| compound | space group | case | theory | remark | surface energy [J/m2] |
|---|---|---|---|---|---|
| clinocervantite (SbO2) | - | (001) face, 11.7 Å slab | PET-OMAD-S (machine-learned potential) | - | 1.26 |
| CsLuS2 | R-3m | (11-20) face, 7.9 Å slab | optB86b-vdW | doubtful: it includes the strain energy of another functional's geometry | 0.65 |